the aqueous cleavage of the Si-O bond of SiH-O at a corner of the cage Si4O6, whose other corners bear H (a cluster model of hydrogen silsesquioxane) by H3PO4 (3 further explicit waters, etchant at 1 mol/L, associative path) was studied in r²SCAN-D4/SMD//B3LYP-D4 (remark: this method missed its lab check), where its G_rel of the intermediate (adduct, 25 °C, separated reactants as reference) equals 21.7 kJ/mol.
Within ωB97M-V/SMD//B3LYP-D4, the aqueous oxidation of the Si-Sb bond of SiH2(OH)-SbH2 (a cluster model of antimony-doped silicon) by peracetic acid (3 further explicit waters, etchant at 1 mol/L, multistep oxidation) (remark: this method missed its lab check) is found to have a G_rel of the intermediate (adduct, 25 °C, separated reactants as reference) of 80.7 kJ/mol and a Gibbs free energy of TS2 relative to separated reactants (Sb–O formation, Si–Sb cleavage, O–O cleavage and 2 H transfers, 25 °C) of 86.2 kJ/mol.
the cleavage of the Ge–O bond of Ge(OH)3-OH by F⁻ in water (3 further explicit waters, etchant at 1 mol/L, associative path) was studied in ωB97M-V/SMD//B3LYP-D4 (remark: this method missed its lab check), where its G_rel of the intermediate (adduct, 25 °C, separated reactants as reference) equals 9.3 kJ/mol, its Gibbs free energy ΔG at 25 °C of the second transition state, involving cleavage of the Ge–O bond and 2 hydrogen transfers, referenced to infinitely separated reactants equals 70.7 kJ/mol and its free energy of the product complex with respect to the isolated reactants at 25 °C equals 45.1 kJ/mol.
Within LC-ωPBE-D3(BJ)/SMD//B3LYP-D4, the aqueous cleavage of the Si-O bond of SiF-O at a corner of the cube Si8O12, whose other corners bear H (a cluster model of SiO2) by water (3 further explicit waters, in pure water, associative path) (remark: this method missed its lab check) is found to have a G_rel of the intermediate (adduct, 25 °C, separated reactants as reference) of 48.7 kJ/mol, a Gibbs free energy ΔG at 25 °C of the second transition state, involving cleavage of the Si–O bond and 2 hydrogen transfers, referenced to infinitely separated reactants of 63.2 kJ/mol and a free energy of the product complex with respect to the isolated reactants at 25 °C of 15.3 kJ/mol.